{"compound": "Hg2TeI2", "space_group": "I-42d", "system": "(301) slab", "method": "r2SCAN+rVV10", "E_surf [J/m^2]": 0.1}
{"compound": "L10 NiPd", "space_group": "P4/mmm", "system": "(201) slab", "method": "DFT (PBEsol)", "E_surf [J/m^2]": 2.1}
{"compound": "Hg3Cd4Te6I2", "space_group": "P3m1", "system": "(11-20) slab", "method": "r2SCAN meta-GGA", "E_surf [J/m^2]": 0.1}
{"compound": "Mg3ZnO4", "space_group": "P-6m2", "system": "(11-20) slab", "method": "r2SCAN meta-GGA", "E_surf [J/m^2]": 1.3}
{"compound": "Zr2Fe2In", "space_group": "Cmmm", "system": "(041) surface", "method": "r2SCAN meta-GGA", "E_surf [J/m^2]": 1.6}
{"compound": "WFe2CoP2", "space_group": "Pmn21", "system": "(112) slab", "method": "r2SCAN meta-GGA", "E_surf [J/m^2]": 1.8}
{"compound": "TmFe2Te4", "space_group": "P-3m1", "system": "(10-11) slab", "method": "r2SCAN meta-GGA", "E_surf [J/m^2]": 0.3}
{"compound": "Ca4MgNiSi2", "space_group": "I4/mcm", "system": "(211) slab, non-spin-polarized", "method": "r2SCAN meta-GGA", "E_surf [J/m^2]": 0.7}
{"compound": "Nb3O", "space_group": "R-3c", "system": "(20-25) slab", "method": "r2SCAN meta-GGA", "E_surf [J/m^2]": 2.1}
{"compound": "quadruple perovskite NdCu3Fe4O12", "system": "(111) slab", "method": "r2SCAN+U", "remark": "may be polar", "E_surf [J/m^2]": 1.6}
{"compound": "Nb2W3Mo4", "space_group": "P-3m1", "system": "(10-11) slab", "method": "r2SCAN meta-GGA", "E_surf [J/m^2]": 3.3}
{"compound": "pyrite-type germania", "system": "(110) slab", "method": "r2SCAN meta-GGA", "E_surf [J/m^2]": 1.1}
{"compound": "Ni2MnTiO6", "space_group": "R3", "system": "(11-20) surface", "method": "r2SCAN+U", "remark": "may be polar", "E_surf [J/m^2]": 1.6}
{"compound": "Fe6CoIrPt", "space_group": "P-3m1", "system": "(0001) slab", "method": "r2SCAN meta-GGA", "E_surf [J/m^2]": 2.2}
{"compound": "TlPb2BiSe4", "space_group": "P4/mmm", "system": "(210) slab", "method": "r2SCAN+rVV10", "E_surf [J/m^2]": 0.3}
{"compound": "CrB", "space_group": "Cmcm", "system": "(111) surface", "method": "r2SCAN meta-GGA", "E_surf [J/m^2]": 2.8}
{"compound": "Ni5Zn", "space_group": "P-62m", "system": "(11-21) surface", "method": "r2SCAN meta-GGA", "E_surf [J/m^2]": 2.1}
{"compound": "Sr2MgHgSn2", "space_group": "P3m1", "system": "(10-12) slab", "method": "r2SCAN+rVV10", "E_surf [J/m^2]": 0.8}
{"compound": "Rh2FeIn", "space_group": "Fm-3m", "system": "(221) slab", "method": "r2SCAN meta-GGA", "E_surf [J/m^2]": 1.9}
{"compound": "CuV8O20", "space_group": "P2/m", "system": "(001) slab", "method": "r2SCAN meta-GGA", "E_surf [J/m^2]": 0.2}
{"compound": "TiTa2W2B4C3", "space_group": "P-6m2", "system": "(20-25) slab", "method": "DFT (PBEsol)", "E_surf [J/m^2]": 3.5}
{"compound": "Nb2Mn3Be", "space_group": "P63/mmc", "system": "(11-20) slab", "method": "r2SCAN meta-GGA", "E_surf [J/m^2]": 2.4}
{"compound": "LiCuTe", "space_group": "F-43m", "system": "(111) slab", "method": "r2SCAN+rVV10", "remark": "may be polar", "E_surf [J/m^2]": 0.8}
{"compound": "Co2GeSi", "space_group": "P21", "system": "(102) slab, non-spin-polarized", "method": "r2SCAN meta-GGA", "E_surf [J/m^2]": 1.8}
{"compound": "Pd7Te", "space_group": "Fm-3m", "system": "(100) slab", "method": "r2SCAN meta-GGA", "E_surf [J/m^2]": 1.3}
{"compound": "Li4Ca7LaNi4N8", "space_group": "P-4", "system": "(102) surface", "method": "r2SCAN meta-GGA", "remark": "perhaps lowered by a distortion", "E_surf [J/m^2]": 1.1}
{"compound": "iron palladium", "space_group": "P21/m", "system": "(11-2) slab", "method": "r2SCAN meta-GGA", "E_surf [J/m^2]": 1.8}
{"compound": "Ag2TaSbO6", "space_group": "C2/m", "system": "(11-1) surface", "method": "r2SCAN meta-GGA", "E_surf [J/m^2]": 0.8}
{"compound": "ZnMnSn2N4", "space_group": "I-4", "system": "(101) slab", "method": "r2SCAN+rVV10", "E_surf [J/m^2]": 1.7}
{"compound": "BaCaSi", "space_group": "Pnma", "system": "(001) slab", "method": "r2SCAN meta-GGA", "E_surf [J/m^2]": 0.6}
{"compound": "Nb4V12BeSiB8", "space_group": "P4/mcc", "system": "(001) surface", "method": "r2SCAN meta-GGA", "E_surf [J/m^2]": 3.0}
{"compound": "Zr2AlN", "space_group": "P63/mmc", "system": "(10-12) surface", "method": "r2SCAN meta-GGA", "E_surf [J/m^2]": 1.9}